{"compound": "Ge8SiC", "space_group": "Imm2", "system": "applied [100]–[010] shear of +1.12%", "method": "PBE", "mean nearest-neighbor separation [angstrom]": 2.360, "shortest C–neighbor distance in the first coordination shell [angstrom]": 2.205, "distance from C to its farthest first-shell neighbor [angstrom]": 2.205}
{"compound": "YBiV2O8", "space_group": "I-4", "method": "MACE-MPA-0 (machine-learned potential)", "G_VRH [GPa]": 50.59, "VRH-averaged elastic modulus E [GPa]": 134.9, "single-crystal elastic constant C11 [GPa]": 213.1, "single-crystal elastic constant C12 [GPa]": 111.7, "single-crystal elastic constant C13 [GPa]": 94.99, "single-crystal elastic constant C33 [GPa]": 187.4}